Simulation summary

the reaction TiF4(g) + 3 SiCl4(g) + 6 H2(g) → TiSi2(s) + SiF4(g) + 12 HCl(g) by RPBE//rev-vdW-DF2 (remark: this method missed its lab check, putting depositions too far uphill) => electronic reaction energy 7.74 eV, reaction free energy with each gas at 1 bar (200 °C) 5.52 eV, reaction free energy with each gas at 1 bar (300 °C) 5.05 eV, reaction free energy with each gas at 1 bar (400 °C) 4.58 eV
polar orthorhombic ZrO2 (space group 29) with cation-site Gd at 6.25% and compensating O vacancies on 1.56% of the O sublattice, (111) thin film under 0% biaxial strain, one quasirandom Zr30Gd2O63 supercell by DFT-r2SCAN (remark: not checked against measurements) => lattice constant a 5.288 Å, lattice constant b 5.098 Å, lattice constant c 5.150 Å
Cl in place of one Ir atom 2.3 Å below the Al/Ir-terminated IrAl(110) surface, Cl relaxes off the site by rev-vdW-DF2 (remark: metastable, as the impurity lies over 1 eV lower away from the site) => height of Cl above the clean surface's top atoms -1.35 Å, displacement of Cl from the lattice site 1.00 Å, distance from Cl to the nearest Al 2.45 Å, distance from Cl to the nearest Ir 2.48 Å, Bader charge of Cl -0.89 e, largest displacement of a host atom 0.44 Å
rocksalt-structured GaN with substitutional Sc at a cation fraction of 25%, 0 GPa, Ga36Sc12N48 quasirandom supercell, single configuration by r²SCAN+rVV10 => volume per cation site 19.72 Å³